With rev-vdW-DF2, we obtain for the reaction CH3C(CH2)C(CH3)CH3* → dmbd* + H* on Ru(0001) (dmbd: 2,3-dimethylbutadiene) a C-H bond length in the transition state (breaking bond) of 1.34 Å, a magnitude of the imaginary vibrational wavenumber at the saddle point, slab kept rigid of 323 1/cm, a total net Bader charge of the adsorbed species in the TS geometry of -0.37 e and a zero-point energy correction to the forward activation energy of -0.14 eV.
With rev-vdW-DF2, we obtain for the reaction Rh(cod)(Cp)* → Rh(cyclo[CH2CH2CHCHCH2CHCHCH])(Cp)* + H* on Rh(111) (cod: 1,5-cyclooctadiene) a C-H bond length in the transition state (breaking bond) of 1.56 Å, a magnitude of the imaginary vibrational wavenumber at the saddle point, slab kept rigid of 868 1/cm, a total net Bader charge of the adsorbed species in the TS geometry of 0.18 e and a zero-point energy correction to the forward activation energy of -0.14 eV.
Calculations on the reaction CHCHCCHCHC* → CCHCHCCHC* + H* on Si-terminated C49-TiSi2(021) (axes a < c < b) with rev-vdW-DF2 yield a C-H bond length in the transition state (breaking bond) of 1.59 Å, a magnitude of the imaginary vibrational wavenumber at the saddle point, slab kept rigid of 1026 1/cm, a total net Bader charge of the adsorbed species in the TS geometry of -3.81 e and a zero-point energy correction to the forward activation energy of -0.18 eV.
Calculations on CH<sub>3</sub>CHC* → CH<sub>2</sub>CHC* + H* on the Al-terminated θ-CuAl<sub>2</sub>(001) surface with rev-vdW-DF2 yield a C-H bond length in the transition state (breaking bond) of 1.66 Å, a magnitude of the imaginary vibrational wavenumber at the saddle point, slab kept rigid of 821 1/cm, a total net Bader charge of the adsorbed species in the TS geometry of -2.34 e and a zero-point energy correction to the forward activation energy of -0.17 eV.
With rev-vdW-DF2, we obtain for the reaction CH3CCH* → CH2CCH* + H* on Mo(111) a C-H bond length in the transition state (breaking bond) of 1.52 Å, a magnitude of the imaginary vibrational wavenumber at the saddle point, slab kept rigid of 1086 1/cm, a total net Bader charge of the adsorbed species in the TS geometry of -1.59 e and a zero-point energy correction to the forward activation energy of -0.14 eV.
With rev-vdW-DF2, we obtain for CH<sub>2</sub>_ads → CH_ads + H_ads on silicon-terminated tetragonal WSi<sub>2</sub>(112) a C-H bond length in the transition state (breaking bond) of 1.62 Å, a magnitude of the imaginary vibrational wavenumber at the saddle point, slab kept rigid of 859 1/cm, a total net Bader charge of the adsorbed species in the TS geometry of -1.64 e and a zero-point energy correction to the forward activation energy of -0.15 eV.
With rev-vdW-DF2, we obtain for CH<sub>2</sub>CHCH* + O* → CHCHCH* + OH* on Co(0001) a C-H bond length in the transition state (breaking bond) of 1.48 Å, a H-O separation at the saddle point for the nascent bond of 1.27 Å, a magnitude of the imaginary vibrational wavenumber at the saddle point, slab kept rigid of 1541 1/cm, a total net Bader charge of the adsorbed species in the TS geometry of -1.48 e and a zero-point energy correction to the forward activation energy of -0.12 eV.
Calculations on the reaction HCN(a) → CN(a) + H(a) on IrSi(011), Si termination, b < a < c axis convention with rev-vdW-DF2 yield a C-H bond length in the transition state (breaking bond) of 1.46 Å, a magnitude of the imaginary vibrational wavenumber at the saddle point, slab kept rigid of 1113 1/cm, a total net Bader charge of the adsorbed species in the TS geometry of -0.89 e and a zero-point energy correction to the forward activation energy of -0.17 eV.
With rev-vdW-DF2, we obtain for the dissociation of adsorbed CH<sub>2</sub>CH(O)CHCH into adsorbed CH<sub>2</sub>CH(O)CHC and H on Ir(111) a C-H bond length in the transition state (breaking bond) of 1.43 Å, a magnitude of the imaginary vibrational wavenumber at the saddle point, slab kept rigid of 684 1/cm, a total net Bader charge of the adsorbed species in the TS geometry of -0.75 e and a zero-point energy correction to the forward activation energy of -0.11 eV.
Calculations on the reaction N(CH3)3* → CH3N(CH2)CH3* + H* on Al-terminated Al3Ti(110) with rev-vdW-DF2 yield a C-H bond length in the transition state (breaking bond) of 1.52 Å, a magnitude of the imaginary vibrational wavenumber at the saddle point, slab kept rigid of 1362 1/cm, a total net Bader charge of the adsorbed species in the TS geometry of -0.83 e and a zero-point energy correction to the forward activation energy of -0.19 eV.
Calculations on the elementary step CH<sub>3</sub>N(CH<sub>2</sub>)CH<sub>2</sub>* → CH<sub>3</sub>N(CH)CH<sub>2</sub>* + H* at the Al/Ir-terminated (110) surface of IrAl with rev-vdW-DF2 yield a C-H bond length in the transition state (breaking bond) of 1.62 Å, a magnitude of the imaginary vibrational wavenumber at the saddle point, slab kept rigid of 823 1/cm, a total net Bader charge of the adsorbed species in the TS geometry of -1.06 e and a zero-point energy correction to the forward activation energy of -0.14 eV.
Calculations on the reaction CH3CHCH* → CH2CHCH* + H* on Si-terminated NiSi2(111) with rev-vdW-DF2 yield a C-H bond length in the transition state (breaking bond) of 1.74 Å, a magnitude of the imaginary vibrational wavenumber at the saddle point, slab kept rigid of 470 1/cm, a total net Bader charge of the adsorbed species in the TS geometry of -1.16 e and a zero-point energy correction to the forward activation energy of -0.15 eV.
Calculations on the formation of Ni(CH<sub>3</sub>C(O)CHC(CH<sub>2</sub>)O)(acac)* and H* from Ni(acac)2* on Ni(111) (acac: acetylacetonate) with rev-vdW-DF2 yield a C-H bond length in the transition state (breaking bond) of 1.45 Å, a magnitude of the imaginary vibrational wavenumber at the saddle point, slab kept rigid of 866 1/cm, a total net Bader charge of the adsorbed species in the TS geometry of -1.03 e and a zero-point energy correction to the forward activation energy of -0.16 eV.
With rev-vdW-DF2, we obtain for the elementary step CH<sub>3</sub>CH(CH<sub>2</sub>)NC(CH<sub>3</sub>)NCH(CH<sub>3</sub>)CH<sub>3</sub>* → CH<sub>3</sub>CH(CH<sub>3</sub>)NC(CH<sub>3</sub>)NC(CH<sub>2</sub>)CH<sub>3</sub>* + H* at the Co/Si-terminated (100) surface of CoSi (remark: the barrier may be too low, as DFT didn't follow the whole path) a C-H bond length in the transition state (breaking bond) of 1.51 Å, a magnitude of the imaginary vibrational wavenumber at the saddle point, slab kept rigid of 330 1/cm, a total net Bader charge of the adsorbed species in the TS geometry of -0.96 e and a zero-point energy correction to the forward activation energy of -0.12 eV.
Calculations on the dissociation of adsorbed CH<sub>3</sub>NCH<sub>2</sub> into adsorbed CH<sub>3</sub>NCH and H on Cu(111) with rev-vdW-DF2 yield a C-H bond length in the transition state (breaking bond) of 1.57 Å, a magnitude of the imaginary vibrational wavenumber at the saddle point, slab kept rigid of 997 1/cm, a total net Bader charge of the adsorbed species in the TS geometry of -0.33 e and a zero-point energy correction to the forward activation energy of -0.20 eV.
With rev-vdW-DF2, we obtain for Nb(CH<sub>3</sub>)_ads → Nb(CH<sub>2</sub>)_ads + H_ads on silicon-terminated NbSi<sub>2</sub>(10-12) (remark: the barrier may be too low, as DFT didn't follow the whole path) a C-H bond length in the transition state (breaking bond) of 1.80 Å, a magnitude of the imaginary vibrational wavenumber at the saddle point, slab kept rigid of 723 1/cm, a total net Bader charge of the adsorbed species in the TS geometry of 0.02 e and a zero-point energy correction to the forward activation energy of -0.10 eV.
Calculations on CH<sub>3</sub>CHCH_ads → CH<sub>3</sub>CCH_ads + H_ads on aluminum-terminated Al<sub>3</sub>Ta(110) with rev-vdW-DF2 yield a C-H bond length in the transition state (breaking bond) of 1.60 Å, a magnitude of the imaginary vibrational wavenumber at the saddle point, slab kept rigid of 748 1/cm, a total net Bader charge of the adsorbed species in the TS geometry of -2.00 e and a zero-point energy correction to the forward activation energy of -0.17 eV.
With rev-vdW-DF2, we obtain for CH<sub>2</sub>CHCH<sub>2</sub>* dissociation to CH<sub>2</sub>CHCH* + H* over Si-precovered, Si-terminated CoSi<sub>2</sub>(111) (16.1 adatoms/nm²) (1.12 nm² cell) a C-H bond length in the transition state (breaking bond) of 1.49 Å, a magnitude of the imaginary vibrational wavenumber at the saddle point, slab kept rigid of 1147 1/cm, a total net Bader charge of the adsorbed species in the TS geometry of -1.18 e and a zero-point energy correction to the forward activation energy of -0.21 eV.
With rev-vdW-DF2, we obtain for the MoSi<sub>2</sub>(110) surface step CHNH(a) → CNH(a) + H(a) (tetragonal phase, Mo/Si-terminated) (remark: a much lower path may exist) a C-H bond length in the transition state (breaking bond) of 1.53 Å, a magnitude of the imaginary vibrational wavenumber at the saddle point, slab kept rigid of 550 1/cm, a total net Bader charge of the adsorbed species in the TS geometry of -0.43 e and a zero-point energy correction to the forward activation energy of -0.22 eV.
With rev-vdW-DF2, we obtain for the surface reaction C<sub>2</sub>H<sub>5</sub>* → CH<sub>3</sub>CH* + H* on the Al-terminated γ-TiAl(110) surface a C-H bond length in the transition state (breaking bond) of 1.50 Å, a magnitude of the imaginary vibrational wavenumber at the saddle point, slab kept rigid of 997 1/cm, a total net Bader charge of the adsorbed species in the TS geometry of -1.50 e and a zero-point energy correction to the forward activation energy of -0.21 eV.
With rev-vdW-DF2, we obtain for CH<sub>3</sub>CH<sub>2</sub>CH<sub>2</sub>CH* dissociation to CH<sub>3</sub>CH<sub>2</sub>CH<sub>2</sub>C* + H* over the Ru/Si-terminated CsCl-type RuSi(110) slab a C-H bond length in the transition state (breaking bond) of 1.57 Å, a magnitude of the imaginary vibrational wavenumber at the saddle point, slab kept rigid of 692 1/cm, a total net Bader charge of the adsorbed species in the TS geometry of -0.95 e and a zero-point energy correction to the forward activation energy of -0.10 eV.
Calculations on the reaction CoCp2* → Co(cyclo[CCHCHCHCH])(Cp)* + H* on Al/Co-terminated CoAl(110) with rev-vdW-DF2 yield a C-H bond length in the transition state (breaking bond) of 1.48 Å, a magnitude of the imaginary vibrational wavenumber at the saddle point, slab kept rigid of 664 1/cm, a total net Bader charge of the adsorbed species in the TS geometry of -0.22 e and a zero-point energy correction to the forward activation energy of -0.07 eV.
With rev-vdW-DF2, we obtain for the reaction CH3CH(CH3)CH3* → CH3CH(CH2)CH3* + H* on Al/Ni-terminated NiAl(110) a C-H bond length in the transition state (breaking bond) of 1.67 Å, a magnitude of the imaginary vibrational wavenumber at the saddle point, slab kept rigid of 962 1/cm, a total net Bader charge of the adsorbed species in the TS geometry of -0.26 e and a zero-point energy correction to the forward activation energy of -0.16 eV.
Calculations on the reaction CH3C(CH2)NC* → CH3C(CH)NC* + H* on Ni/Si-terminated NiSi(111) with rev-vdW-DF2 (remark: the barrier may be far too high, as the path may not begin at the reactant's lowest pose) yield a C-H bond length in the transition state (breaking bond) of 1.72 Å, a magnitude of the imaginary vibrational wavenumber at the saddle point, slab kept rigid of 949 1/cm, a total net Bader charge of the adsorbed species in the TS geometry of -2.51 e and a zero-point energy correction to the forward activation energy of -0.15 eV.